Computed values

A P dopant on an In site (PIn) in bixbyite In2O3 (charge +2, C2 symmetry, local vibrational mode: the 2nd highest of 4) was studied in RPBE at r2SCAN's lattice (remark: its lab check passed, but had no case like this), where its harmonic wavenumber equals 865 cm-1.
Within r2SCAN+rVV10, the band of the rock of CH3 bonded to N (the 3rd highest in wavenumber of 3 such; 4 modes per cell) at the reacting site before the step O-H* + O-Hf(C5H5)(NMe2)2* → (O)2Hf(C5H5)(NMe2)* + HNMe2 (earlier: HfCp(NMe2)3 binds at O-H and loses NMe2 as HNMe2) on amorphous SiO2 with a surface OH density of 4.1 nm⁻² (1.5 nm² cell) (remark: such values missed their lab check in r2SCAN+rVV10; one small patch, and a learned potential made the glass) is found to have a harmonic wavenumber (intensity-weighted mean) of 1072 cm-1 and a harmonic wavenumber with D in place of H of 832 cm-1.
The band of the bend of H bonded to two Si (mixed with the bend of SiH bonded to two Ge; the higher in wavenumber of 2 such; one mode per cell) at the reacting site after the step H* + H* → H2(g) (with both atoms from the first of two neighbouring top atoms that aren't dimerised (SiH-H and SiH-H); each site atom also has an outer H) on H-covered Ge(001)-2×1, with its top layer of Si (2.6 nm² cell) was studied in PBEsol (remark: the product may have lower forms), where its harmonic wavenumber equals 724 cm-1.
The B–Fe complex (B_Si–Fe_i) in diamond cubic Si [Fd-3m, #227] (charge 0, C3v symmetry, local vibrational mode: the highest of 2 found about its light atoms) was studied in PBEsol at r2SCAN's lattice (remark: further local modes may be missing), where its harmonic wavenumber (64-site cell, one k-point) equals 634 cm-1.